DFT results

crystal, case, method, remark, "N solution energy E_sol (NH3 as source, H2O as by-product) [eV per N]"
a free-standing (001) film of 6 cation layers cut from polar orthorhombic (Pca21) HfO2, "polar axis c, 1×2 cell, with 2 × (OH⁻ added on the positive face and H⁺ added on the negative face), doped with 2 N for O and 1 O vacancy per 52 Å² cell, dopants in the outermost cation layer at the polarization's negative face", r2SCAN+rVV10, not checked against measurements, 2.031